TlGaTe2 (space group I4/mcm) | PBEsol | near-Fermi-level density of states (DOS, window half-width ≈ 0.4 eV) 0.312 states/eV per atom
ordered Ta0.25Nb0.75S2 (space group P2/m), (001) in-plane biaxial strain of +1.5%, no out-of-plane cell relaxation | PBEsol | near-Fermi-level density of states (DOS, window half-width ≈ 0.4 eV) 0.557 states/eV per atom | energy relative to the unstrained structure 5.443 meV per atom | average of the two in-plane principal stresses (tension taken as positive) 3.106 GPa